crystal, system, functional, Bader charge of O (one atom 5.0 Å from the defect's centre) [e]
baddeleyite-type hafnium oxide, "yttrium–fluorine defect pair (Y_Hf–F_O), O site (3 × Hf, 2.04–2.14 Å), q = 0", DFT-r2SCAN, -1.34